DFT results

r²SCAN gives NaSmGeO4 (#62) a mean force-constant self-term for Na of 56 N/m, a mean force-constant self-term for Sm of 231 N/m, a mean force-constant self-term for Ge of 587 N/m and a mean force-constant self-term for O of 222 N/m.

r²SCAN+U predicts that Bi2NiGeO6 (#146) has a mean force-constant self-term for Bi of 179 N/m, a mean force-constant self-term for Ni of 186 N/m, a mean force-constant self-term for Ge of 376 N/m and a mean force-constant self-term for O of 176 N/m.

r²SCAN predicts that Sr2RhF7 (#14) has a mean force-constant self-term for Sr of 119 N/m, a mean force-constant self-term for Rh of 596 N/m and a mean force-constant self-term for F of 119 N/m.

r²SCAN gives 24R-silicon carbide a mean force-constant self-term for Si of 421 N/m and a mean force-constant self-term for C of 406 N/m.

r²SCAN+rVV10 gives GeAsP (#5) a mean force-constant self-term for Ge of 207 N/m, a mean force-constant self-term for As of 154 N/m and a mean force-constant self-term for P of 168 N/m.

r²SCAN gives BaMgB2O5 (#14) a mean force-constant self-term for Ba of 116 N/m, a mean force-constant self-term for Mg of 180 N/m, a mean force-constant self-term for B of 631 N/m and a mean force-constant self-term for O of 346 N/m.

r²SCAN+rVV10 predicts that MgZnSn2As4 (#82) has a mean force-constant self-term for Mg of 103 N/m, a mean force-constant self-term for Zn of 94 N/m, a mean force-constant self-term for Sn of 167 N/m and a mean force-constant self-term for As of 148 N/m.

r²SCAN gives CdO (Fm-3m) a mean force-constant self-term for Cd of 131 N/m and a mean force-constant self-term for O of 106 N/m.

r²SCAN gives CaCdGe (#189) a mean force-constant self-term for Ca of 70 N/m, a mean force-constant self-term for Cd of 64 N/m and a mean force-constant self-term for Ge of 89 N/m.

r²SCAN+U gives huanghoite-(Ce) (BaCe(CO3)2F) a mean force-constant self-term for Ba of 75 N/m, a mean force-constant self-term for Ce of 189 N/m, a mean force-constant self-term for C of 907 N/m, a mean force-constant self-term for O of 389 N/m and a mean force-constant self-term for F of 53 N/m.

r²SCAN+rVV10 predicts that SnN2S2 (#12) has a mean force-constant self-term for Sn of 199 N/m, a mean force-constant self-term for N of 798 N/m and a mean force-constant self-term for S of 126 N/m.

r²SCAN gives Mo6Co7 (R-3m) a mean force-constant self-term for Mo of 148 N/m and a mean force-constant self-term for Co of 173 N/m.

r²SCAN predicts that Ti5GaSb2 (#140) has a mean force-constant self-term for Ti of 137 N/m, a mean force-constant self-term for Ga of 155 N/m and a mean force-constant self-term for Sb of 180 N/m.

r²SCAN gives SrN (C2/m) a mean force-constant self-term for Sr of 103 N/m and a mean force-constant self-term for N of 214 N/m.

r²SCAN predicts that silver antimonate (#12) has a mean force-constant self-term for Ag of 61 N/m, a mean force-constant self-term for Sb of 559 N/m and a mean force-constant self-term for O of 224 N/m.

r²SCAN gives CaRu2Ge2 (I4/mmm) a mean force-constant self-term for Ca of 54 N/m, a mean force-constant self-term for Ru of 228 N/m and a mean force-constant self-term for Ge of 199 N/m.